Calculated properties

| Crystal | System | Method | Remark | Estimated outward kinetic energy of the ejected As atom after a recoil of 7.719 eV [eV] | Estimated outward kinetic energy of the ejected As atom after a recoil of 7.88 eV [eV] |
|---|---|---|---|---|---|
| clean In0.5Ga0.5As(110) | recoil ejection of As from the surface, kick 25° from the outward normal at a random open azimuth to the As atom, which has 2 As-In and 1 As-Ga bonds to the surface and is outermost, 1.46 nm² cell at 0 K | r²SCAN molecular dynamics | not checked against measurements | 0.24 | 0.54 |